## tetragonal W3MoO12 (No. 123)
PET-MAD-S 1.6 (machine-learned potential) results
isotropic shear modulus μ (Hill approximation): 116.7 GPa
VRH Young's modulus: 297.1 GPa
elastic stiffness constant C11: 566.5 GPa
elastic stiffness constant C12: 44.07 GPa
elastic stiffness constant C13: 44.84 GPa
elastic stiffness constant C33: 564.9 GPa

## trigonal Ga2PAs (No. 156)
WC results
isotropic shear modulus μ (Hill approximation): 46.52 GPa
VRH Young's modulus: 115.9 GPa
elastic stiffness constant C11: 142.4 GPa
elastic stiffness constant C12: 47.64 GPa
elastic stiffness constant C13: 33.27 GPa

## trigonal Cd2ZnSe3 (No. 156)
DFT-LDA results
isotropic shear modulus μ (Hill approximation): 16.22 GPa
VRH Young's modulus: 45.03 GPa
elastic stiffness constant C11: 93.21 GPa
elastic stiffness constant C12: 54.05 GPa
elastic stiffness constant C13: 50.87 GPa

## TiSi2C3 (P3m1)
PET-OMat-S (machine-learned potential) results
isotropic shear modulus μ (Hill approximation): 91.68 GPa
VRH Young's modulus: 235.7 GPa
elastic stiffness constant C11: 362.5 GPa
elastic stiffness constant C12: 103.7 GPa
elastic stiffness constant C13: 82.48 GPa
elastic stiffness constant C33: 384.1 GPa

## tetragonal Sc4InN5 (No. 139)
PET-OMat-S+D3(BJ) (machine-learned potential) results
isotropic shear modulus μ (Hill approximation): 138.5 GPa
VRH Young's modulus: 336.3 GPa
elastic stiffness constant C11: 401.8 GPa
elastic stiffness constant C12: 85.12 GPa
elastic stiffness constant C13: 110.0 GPa
elastic stiffness constant C33: 350.4 GPa

## AgCuSn2 (P-6m2)
PET-OMat-S (machine-learned potential) results
isotropic shear modulus μ (Hill approximation): 15.78 GPa
VRH Young's modulus: 43.53 GPa
elastic stiffness constant C11: 77.28 GPa
elastic stiffness constant C12: 63.14 GPa
elastic stiffness constant C13: 41.97 GPa
elastic stiffness constant C33: 92.29 GPa

## c-ZrO2
DFT (PBE) results
isotropic shear modulus μ (Hill approximation): 102.8 GPa
VRH Young's modulus: 269.4 GPa
elastic stiffness constant C44: 60.15 GPa
speed of sound (shear waves, polycrystal): 4.104 km/s
Debye temperature ΘD from the average sound velocity: 611.3 K
observed: Young's modulus = 200 GPa (cubic, ceramic, 293 K), C44 = 60 GPa (cubic, single crystal); ZrO2 (monoclinic, P21/c): shear modulus = 97 GPa (polycrystal, extrapolated to zero porosity); ZrO2 (phase not stated): transverse speed of sound = 3660 m/s (ceramic, sample density 5.70 g/cm3)

## monoclinic GaAl2PAs2 (No. 8)
PET-OMat-S (machine-learned potential) results
isotropic shear modulus μ (Hill approximation): 41.72 GPa
VRH Young's modulus: 104.2 GPa
Voigt-Reuss-Hill Poisson ratio ν_VRH: 0.249
Vickers hardness (empirical model): 6.299 GPa
longitudinal wave velocity of the polycrystalline aggregate: 5.794 km/s
speed of sound (shear waves, polycrystal): 3.348 km/s

## trigonal Te (P3221)
DFT-LDA results
isotropic shear modulus μ (Hill approximation): 24.59 GPa
VRH Young's modulus: 61.08 GPa
Voigt-Reuss-Hill Poisson ratio ν_VRH: 0.242
observed: shear modulus = 16.7 GPa (polycrystal, 298 K), Young's modulus = 41 GPa, Poisson's ratio = 0.33 (hexagonal)

## Heusler LiPd2Ge (No. 225)
SevenNet-l3i5 (machine-learned potential) results
isotropic shear modulus μ (Hill approximation): 20.25 GPa
VRH Young's modulus: 57.60 GPa
elastic stiffness constant C11: 130.1 GPa
elastic stiffness constant C12: 120.4 GPa
elastic stiffness constant C44: 46.88 GPa
Voigt-Reuss-Hill Poisson ratio ν_VRH: 0.422

## cubic Sn7Si (No. 215)
DFT-LDA results
isotropic shear modulus μ (Hill approximation): 30.60 GPa
VRH Young's modulus: 76.18 GPa
elastic stiffness constant C11: 79.28 GPa
elastic stiffness constant C12: 35.01 GPa
elastic stiffness constant C44: 38.01 GPa

## hexagonal LaPtSb (No. 187)
PET-MAD-S 1.6 (machine-learned potential) results
isotropic shear modulus μ (Hill approximation): 27.54 GPa
VRH Young's modulus: 74.40 GPa
elastic stiffness constant C11: 149.6 GPa
elastic stiffness constant C12: 114.1 GPa
elastic stiffness constant C13: 42.40 GPa
elastic stiffness constant C33: 99.96 GPa

## rhombohedral NaAsS2 (No. 166), at 4.5 GPa
PBE+D3 results
isotropic shear modulus μ (Hill approximation): 43.29 GPa
VRH Young's modulus: 108.0 GPa
elastic stiffness constant C11: 143.1 GPa
elastic stiffness constant C12: 35.86 GPa
elastic stiffness constant C13: 45.84 GPa

## CoPd2Au2Cu (Pm)
PET-OMat-S (machine-learned potential) results
isotropic shear modulus μ (Hill approximation): 42.26 GPa
VRH Young's modulus: 115.6 GPa
Voigt-Reuss-Hill Poisson ratio ν_VRH: 0.368
longitudinal wave velocity of the polycrystalline aggregate: 3.896 km/s
speed of sound (shear waves, polycrystal): 1.780 km/s
Debye temperature ΘD from the average sound velocity: 241.5 K

## trigonal B2NP (No. 156)
r2SCAN meta-GGA results
isotropic shear modulus μ (Hill approximation): 196.9 GPa
VRH Young's modulus: 457.7 GPa
elastic stiffness constant C11: 472.2 GPa
elastic stiffness constant C12: 102.1 GPa
elastic stiffness constant C13: 54.45 GPa

## cubic Sr2ZrPbO6 (No. 225)
MACE-MPA-0 (machine-learned potential) results
isotropic shear modulus μ (Hill approximation): 65.92 GPa
VRH Young's modulus: 170.7 GPa
elastic stiffness constant C11: 259.1 GPa
elastic stiffness constant C12: 78.17 GPa
elastic stiffness constant C44: 53.24 GPa
Voigt-Reuss-Hill Poisson ratio ν_VRH: 0.295